{"compound": "a-InGaZnO4 (cooling rate 3 K/ps)", "system": "H atom (neighbours Zn at 1.64 Å (which has 3 O), Zn at 1.76 Å (4 O); nearest O at 2.54 and 2.66 Å) at interstitial H (charge -1; as H on metal; nearest metals Zn at 1.6 Å, Zn at 1.8 Å, Ga at 2.8 Å, Ga at 3.0 Å and In at 3.1 Å)", "method": "DFT (r2SCAN)", "remark": "such values missed their lab check, which had only other elements; a learned potential made the glass; usually not the lowest form at this charge", "C_Q (e²qQ/h) of ²H [MHz]": -0.042, "EFG asymmetry parameter η": 0.86}